Within r2SCAN+rVV10, the etch step *InBr2 + HBr(g) → *InBr2-Br + H (on 1 Br), where Br is shared with In (HBr splitting its H-Br bond; once the site has reacted with 2 HBr) on bare bixbyite In2O3(111) (1.78 nm² cell) (remark: the reference surface relaxed to a lower form; the site starts with other ligands than the equation's) is found to have a In-Br distance at the transition state (a bond that the reaction forms) of 3.99 Å and a scissile Br–H bond length in the transition structure of 1.58 Å.